{"formula": "reaction Ru(CH3)Cp(CO)2* → Ru(CH2)Cp(CO)2* + H* on Ru(0001) precovered with 7.5 NH per nm²", "case": "in-plane cell area 1.59 nm²", "xc": "rev-vdW-DF2", "remark": "the layer has a lower arrangement that the search missed", "transition-state C–H bond length for the bond being broken [Å]": 1.54, "modulus of the imaginary harmonic frequency of the transition structure on a rigid slab [cm^-1]": 748, "net adsorbate charge at the transition state from Bader analysis [e]": -1.08, "ZPE correction to the forward barrier [eV]": -0.14}
{"formula": "amorphous In-Zn oxide (In:Zn = 1:3)", "case": "Zn atom (bonded to 4 O; 3.86 Å from the defect) at an O vacancy with one H 2.1 Å away (charge -1; as H on metal; the missing O was bonded to 2 In and 2 Zn; the metals nearest to the vacant site are Zn at 1.7 Å, In at 2.0 Å, Zn at 2.3 Å, In at 2.6 Å and Zn at 2.6 Å)", "xc": "r2SCAN", "remark": "not checked against measurements; a learned potential made the glass; it may ionize in a larger cell; metals trap two of the electrons, and in HSE06 such forms are almost never as stable as charge +1; without the cell's charged background, about 0.2 eV higher per unit of positive charge; with the core hole its sign may differ", "initial-state zinc 1s core-electron binding energy minus its mean value in the film without defects [eV]": -0.03, "Zn 1s binding energy shift without final-state effects, relative to the same atom in the absence of the defect [eV]": -0.07}